DFT results

gas-phase ion-pair formation e⁻ + GeMe(OH)2 → GeMe(OH)⁺ + OH⁻ + e⁻ / r2SCAN-D4//ωB97X-D3(BJ) (remark: not checked against measurements) / thermochemical threshold at 0 K 9.53 eV
shorted MIM capacitor with Mo(110) electrodes and a tetragonal (P42/nmc) HfO2(100) dielectric, 8 cation planes thick, clamped to the polar phase's lattice, pseudocubic indices, fourfold axis in the plane along the polar phase's long axis, bcc Mo strained to fit the film, abrupt single-domain model / r2SCAN+rVV10 (remark: the same calculation in HSE06 missed its lab check) / electron injection barrier (average of top and bottom contacts) 1.46 eV / mean VBO of the two electrode interfaces (E_F − E_V) 3.60 eV
an O vacancy near the interface of amorphous HfO2 on amorphous In2O3, 1.3 Å into the amorphous In2O3 from interface 1, total charge +1, reaction: H in the O vacancy → the vacancy + H on a nearby anion / DFT-r2SCAN (remark: one path at one site in one model; not checked against measurements) / activation barrier in the forward direction 1.41 eV
InGaZnO4 (amorphous, low density, 5.53 g/cm³), Zn atom (neighbours O at 1.90 and 1.96 Å; H at 1.55 Å; nearest metal Zn at 2.98 Å; 1.55 Å from the defect) at an O vacancy holding two H (charge 0; as two H on metals; the missing O was bonded to 3 In and 1 Ga; nearest metals Ga at 1.9 Å, In at 2.3 Å, In at 2.4 Å, In at 2.8 Å and In at 3.6 Å) / LAK on r2SCAN geometries (remark: such values missed their lab check; a learned potential made the glass; includes a lasting rearrangement of the glass) / electric quadrupole interaction constant C_Q(⁶⁷Zn) 47.2 MHz / EFG asymmetry parameter η 0.74
the reaction CHOH* → HCO* + H* on Co/Si-terminated CoSi2(110) / RPBE//rev-vdW-DF2 (remark: not checked against measurements) / surface reaction energy ΔE, each adsorbate in its own cell -0.22 eV
β-Ga2O3 (C2/m), Ir on Ga's site, on the 4i site with 6 O neighbours at a mean 2.00 Å / DD-RSH-CAM / shortest Ir–O bond length, q = +3 1.90 Å / displacement of Ir from the lattice site in charge state +3 0.05 Å / shortest Ir–O bond length, q = +2 1.90 Å / displacement of Ir from the lattice site in charge state +2 0.04 Å / shortest Ir–O bond length, q = +1 1.94 Å / displacement of Ir from the lattice site in charge state +1 0.07 Å
a-Si3N4 surface bearing 4.3 NH2 groups and 4.3 NH groups per nm², reaction N-H* + MoCl5 → N-MoCl4* + HCl at a full inhibitor layer of 1,2,4-triazole (bound by triazole + NH2* → C2H2N3* + NH3; 3.4 per nm²), less one molecule per cell,, A = 1.16 nm² per cell / r2SCAN+rVV10 (remark: not checked against measurements; an unconfirmed saddle; its edge-sharing tetrahedra may be unusually reactive; one patch of a glass that a learned potential made; the slab has a lower form) / E_TS − E(separated reactants) -0.08 eV / activation barrier relative to the adsorbed state 1.53 eV / change in transition-state energy due to the inhibitor (inhibited − uninhibited, most favorable site on each) 0.91 eV
N_O defect in a-In-Zn-O (In/Zn = 2/1), O site, originally CN = 4 with r(O–Zn) = 1.96, 2.04 Å and r(O–In) = 2.13, 2.20 Å, E_C − E_F = 0, w.r.t. ½N2 and ½O2 / DFT-r2SCAN (remark: a learned potential made the glass; not checked against measurements, and a related check on crystals missed; one site in one model) / ΔE_f (charge +1) 5.52 eV / ΔE_f (charge -1) 4.49 eV
baddeleyite (ZrO2), Cr dopant on a Zr site, spin magnetic moments of 0 and 1 μB in charge states +2 and +1, respectively / HISS (remark: the same atoms are lower as another defect; the spin is unsure) / ΔQ (+2/+1) 3.51 amu^½ Å / maximum ionic displacement between the +2 and +1 charge states 0.45 Å
electron-impact dissociative attachment of ZrHCl2 gas forming ZrCl2 and H⁻ / r2SCAN-D4//ωB97X-D3(BJ) (remark: not checked against measurements) / thermochemical threshold at 0 K 2.32 eV
ReO3 + H⁺ dissociation channel of the isolated, rearranged ReO3H⁺ ion / ωB97M-V//ωB97X-D3(BJ) (remark: not checked against measurements) / 0 K dissociation energy 7.13 eV
amorphous oxide with a metal composition of In:Ga:Zn = 1:3:2, O atom (bonded to 2 In and 1 Zn; 2.74 Å from the defect) at an O vacancy (charge 0; the missing O was bonded to 1 In, 1 Ga and 1 Zn; nearest metals Zn at 1.7 Å, In at 2.0 Å, Ga at 2.6 Å, Zn at 3.2 Å and Ga at 3.6 Å) / DFT-r2SCAN (remark: such values missed their lab check; a learned potential made the glass) / ¹⁷O QCC (C_Q) 4.03 MHz / EFG asymmetry parameter η 0.48
cubic Au (Fm-3m), isolated 1.75 nm thick (110) slab, 12 monolayers / RPBE on rescaled r2SCAN geometries / electronic density of states at the Fermi energy, N(E_F) 0.325 states/(eV atom)
methylated amorphous SiO2 with 2.8 Si-CH3/nm² and 1.4 OH/nm² (model of SiOCH), reaction O-[C4H12NSi]* + Ru(acac)3 → O-Ru(acac)2* + [C4H12NSi]acac (Ru(acac)3 = tris(acetylacetonato)ruthenium) at a full inhibitor layer of bis(dimethylamino)dimethylsilane (bound by SiMe2(NMe2)2 + H* → SiC4H12N* + C2H7N; 0.7 per nm²), A = 1.45 nm² per cell / rev-vdW-DF2//r2SCAN+rVV10 (remark: not checked against measurements; a higher saddle may lie on the way; crowded by its periodic images; one patch of a glass that a learned potential made; the slab may have a lower form) / activation barrier relative to the adsorbed state 3.67 eV
loss of one Cl from SiCl3OC(CH3)(CHC(CH3)(O))* to form SiCl2OC(CH3)(CHC(CH3)(O))* and Cl* on Si-terminated NiSi2(111) / harmonic transition-state theory on r2SCAN+rVV10//rev-vdW-DF2 (remark: the same calculation in rev-vdW-DF2 missed its lab check on barriers) / lg(k_rev/s⁻¹) at 300 °C, site-normalised, unit coverages -6.4 / log10 of the reactive sticking coefficient at 300 °C -0.4
neutral Sb atom interacting with a neutral Cs atom in vacuum, lowest state identified, spin-unrestricted SCF / scalar-relativistic r2SCAN / ⟨S²⟩ at 1.4 Å 0.00 / ⟨S²⟩ at 1.5 Å 0.00 / ⟨S²⟩ at 1.6 Å 0.00 / ⟨S²⟩ at 1.8 Å 0.00 / ⟨S²⟩ at 2 Å 0.00 / ⟨S²⟩ at 2.2 Å 0.00